{"compound": "D0₂₃-ZrAl3(110) (Al-terminated) with an adlayer of C atoms", "system": "lateral cell area: 1.47 nm²", "method": "rev-vdW-DF2", "remark": "the surface itself rearranges; at best metastable in rev-vdW-DF2", "work function of the adsorbate-covered surface at 10.2 per nm² [eV]": 4.09, "average Bader charge per adsorbate at a coverage of 10.2 nm⁻² [e]": -2.66}
{"compound": "rhodium (100) substrate carrying an adsorbed layer of atomic chlorine", "system": "lateral cell area: 1.16 nm²", "method": "rev-vdW-DF2", "remark": "lies above a mixture of thinner and denser layers in rev-vdW-DF2", "work function of the adsorbate-covered surface at 11.2 per nm² [eV]": 5.56, "average Bader charge per adsorbate at a coverage of 11.2 nm⁻² [e]": -0.31}
{"compound": "Al3Hf", "space_group": "I4/mmm", "system": "freestanding 0.47-nm-diameter nanowire oriented along the [100] direction, tI8 D0₂₂ lattice, 4 atoms per period along the axis, as Al3Hf", "method": "RPBE on rescaled r²SCAN geometries", "remark": "this method missed its lab check on elements' work functions", "WF [eV]": 3.82}
{"compound": "H-adsorbed Ag(111) (θ = 6.9 H/nm², initially adsorbate-free surface)", "system": "A = 0.86 nm² per surface cell", "method": "r²SCAN+rVV10", "remark": "this method missed its lab check on level shifts", "surface work function [eV]": 4.74, "work function change upon surface modification [eV]": 0.23}
{"compound": "MoP", "space_group": "P-6m2", "system": "free-standing (10-10) slab, 0.84 nm thick,, asymmetric slab of 6 atomic layers, ordered O adlayer (9.7 atoms/nm²) on the P-terminated top surface", "method": "DFT-r2SCAN", "remark": "this method missed its lab check on elements' work functions", "(Φ_top + Φ_bottom)/2 [eV]": 5.56}
{"compound": "Ta2N", "space_group": "P-3m1", "system": "free-standing (0001) slab, 0.98 nm thick,, slab of 6 atomic layers cleaved to leave Ta 1.26 Å above the underlying N plane on each face", "method": "DFT-r2SCAN", "remark": "this method missed its lab check on elements' work functions", "WF [eV]": 4.94}
{"compound": "ethylcyclopentadienyl adsorbates on iridium (100)", "system": "lateral cell area: 1.19 nm²", "method": "rev-vdW-DF2", "work function of the adsorbate-covered surface at 0.8 per nm² [eV]": 4.78, "average Bader charge per adsorbate at a coverage of 0.8 nm⁻² [e]": -0.11, "work function of the adsorbate-covered surface at 1.7 per nm² [eV]": 4.17, "average Bader charge per adsorbate at a coverage of 1.7 nm⁻² [e]": -0.22, "work function of the adsorbate-covered surface at 2.5 per nm² [eV]": 3.83, "average Bader charge per adsorbate at a coverage of 2.5 nm⁻² [e]": -0.28}
{"compound": "HfN", "space_group": "Fm-3m", "system": "free-standing 0.6 nm diameter [110] nanowire, 8 atoms per repeat, as Hf4N4", "method": "PBEsol on rescaled r²SCAN geometries", "remark": "this method missed its lab check on elements' work functions", "WF [eV]": 3.54}
{"compound": "TaAs", "space_group": "I4_1md", "system": "free-standing (001) slab, 0.59 nm thick,, asymmetric slab of 4 atomic layers, ordered N adlayer (8.4 atoms/nm²) on the Ta-terminated top surface", "method": "PBEsol on rescaled r²SCAN geometries", "remark": "this method missed its lab check on elements' work functions", "(Φ_top + Φ_bottom)/2 [eV]": 5.81}
{"compound": "OsSi", "space_group": "Pm-3m", "system": "free-standing 0.57 nm diameter [100] nanowire, 6 atoms per repeat, as Os3Si3", "method": "DFT-r2SCAN", "remark": "this method missed its lab check on elements' work functions; magnetic here, unlike the bulk, perhaps spuriously", "WF [eV]": 4.40}